Simulation summary

[r2SCAN+D3(BJ)-ATM] VLi3S2Se2 (Cmm2) (remark: doubtful): harmonic mean of the directional hole effective masses = 1.568 m0
[mTASK] In2S2Se (Immm): harmonic mean of the directional hole effective masses = 0.427 m0
[r²SCAN] BaSrInAsO6 (F-43m) (remark: doubtful): harmonic mean of the directional hole effective masses = 1.132 m0
[GLLB-SC] Sb2SnSe5 (P1) (remark: doubtful): harmonic mean of the directional hole effective masses = 1.199 m0
[BLYP] Mg6Se5O (P31m): harmonic mean of the directional hole effective masses = 0.626 m0, mixing energy relative to MgSe and MgO in the P63mc structure = 63.32 meV per atom
[r²SCAN] K2TlAsF6 (R3): harmonic mean of the directional hole effective masses = 1.669 m0
[PBEsol] InIrTiMg (F-43m): harmonic mean of the directional hole effective masses = 0.715 m0, modulus of rigidity (Hill average) = 43.48 GPa, E_VRH = 118.8 GPa, C11 = 170.3 GPa, C12 = 136.7 GPa
[r²SCAN] Sn4S7O (P1): harmonic mean of the directional hole effective masses = 0.976 m0, modulus of rigidity (Hill average) = 9.86 GPa, E_VRH = 24.14 GPa, Poisson's ratio (Voigt–Reuss–Hill average) = 0.224, longitudinal sound velocity v_l (polycrystalline) = 2.776 km s⁻¹
[LDA+SOC] BeRbK3As2 (R3m) (remark: doubtful): harmonic mean of the directional hole effective masses = 2.691 m0
[r²SCAN] GaInSSe (Pmn21) (remark: doubtful: it relaxed to a cell whose proportions differ from the given one's by over 8%): harmonic mean of the directional hole effective masses = 0.696 m0, modulus of rigidity (Hill average) = 18.57 GPa, E_VRH = 44.34 GPa, Poisson's ratio (Voigt–Reuss–Hill average) = 0.194, longitudinal sound velocity v_l (polycrystalline) = 3.147 km s⁻¹, S-wave velocity of the polycrystalline material = 1.939 km s⁻¹
[r²SCAN] Lu4N2Te2Se (C2/m): harmonic mean of the directional hole effective masses = 0.342 m0, maximum zone-centre vibrational frequency of the computational cell = 674.1 cm⁻¹
[vdW-DF-C09] Cs2MgI2Br2 (I4/mmm): harmonic mean of the directional hole effective masses = 1.436 m0, mixing energy relative to Cs2MgBr4 and Cs2MgI4 in the I4/mmm structure = -31.33 meV per atom
[PBEsol] HgCoC4N4Se3S (P1) (remark: doubtful): harmonic mean of the directional hole effective masses = 1.493 m0
[r²SCAN] HfSiC2 (Cm) (remark: doubtful): harmonic mean of the directional hole effective masses = 1.346 m0
[LDA] Cs2GeCl2Br2 (I4/mmm): harmonic mean of the directional hole effective masses = 0.264 m0
[MGGAC] ZrAg2Cl6 (R-3) (remark: doubtful): harmonic mean of the directional hole effective masses = 2.648 m0
[LDA] Ga5InB2N8 (R3m): harmonic mean of the directional hole effective masses = 0.650 m0
[LDA] SnCs2Cl5Br (I4mm) (remark: doubtful): harmonic mean of the directional hole effective masses = 1.396 m0
[r²SCAN] CsClF (I4/mmm) (remark: doubtful): harmonic mean of the directional hole effective masses = 5.152 m0
[r2SCAN+SOC] Ba2PbF6 (Immm): harmonic mean of the directional hole effective masses = 3.041 m0
[HSE06] MgLiTeI (P3m1) (remark: doubtful): harmonic mean of the directional hole effective masses = 0.481 m0
[TASK] Cd3SbBrCl2 (Pm): harmonic mean of the directional hole effective masses = 0.320 m0
[PBEsol] Cd4MgSSe4 (Imm2): harmonic mean of the directional hole effective masses = 0.250 m0, modulus of rigidity (Hill average) = 15.73 GPa, E_VRH = 42.93 GPa, Poisson's ratio (Voigt–Reuss–Hill average) = 0.364, longitudinal sound velocity v_l (polycrystalline) = 3.816 km s⁻¹
[r²SCAN] Zn6S2Se3Te (P3m1): harmonic mean of the directional hole effective masses = 0.333 m0
[vdW-DF-cx] Mg2KRbSb2 (P4mm) (remark: doubtful): harmonic mean of the directional hole effective masses = 0.516 m0
[PBEsol] Pb4SrSe5 (Immm): harmonic mean of the directional hole effective masses = 0.177 m0, modulus of rigidity (Hill average) = 28.20 GPa, E_VRH = 71.64 GPa, Poisson's ratio (Voigt–Reuss–Hill average) = 0.270, longitudinal sound velocity v_l (polycrystalline) = 3.439 km s⁻¹
[r²SCAN] Cd3Mg2Se3S2 (Cm): harmonic mean of the directional hole effective masses = 0.468 m0, modulus of rigidity (Hill average) = 17.08 GPa, E_VRH = 46.34 GPa, maximum zone-centre vibrational frequency of the computational cell = 343.2 cm⁻¹, mixing energy relative to Mg2Cd3Se5 and Mg2Cd3S5 in the Cm structure = 5.365 meV per atom, Poisson's ratio (Voigt–Reuss–Hill average) = 0.357
[r²SCAN] HgCd2ZnS4 (P-42m): harmonic mean of the directional hole effective masses = 0.318 m0, maximum zone-centre vibrational frequency of the computational cell = 298.1 cm⁻¹, mixing energy relative to Cd3HgS4 and Zn3HgS4 in the P-43m structure = 4.522 meV per atom
[PBEsol] Ga7N3SbAs3 (R3) (remark: doubtful: the gap is so narrow that the bands may be inverted): harmonic mean of the directional hole effective masses = 0.854 m0
[PBEsol] Cs2H2FI3 (Fmm2): harmonic mean of the directional hole effective masses = 0.744 m0
[r²SCAN] HgNa2Cs2Sb2 (R-3m) (remark: doubtful): harmonic mean of the directional hole effective masses = 0.903 m0
[r²SCAN] AlPS2TeSe (P1), 1:1 superlattice: harmonic mean of the directional hole effective masses = 0.848 m0, maximum zone-centre vibrational frequency of the computational cell = 507.4 cm⁻¹